Task: estimate the LAK on r2SCAN geometries result for an O atom (bonded to 1 In, 1 Ga and 2 Zn; 3.88 Å from the defect) at interstitial H (charge +1; as a hydroxyl; nearest metals Zn at 2.4 Å, Zn at 2.5 Å, In at 2.7 Å, Ga at 2.7 Å and Zn at 2.8 Å) in a-InGaZnO4 obtained at a quenching rate of 3 K ps⁻¹ (remark: such values missed their lab check; a learned potential made the glass; includes a lasting rearrangement of the glass).
Answer: NQCC C_Q for ¹⁷O 1.71 MHz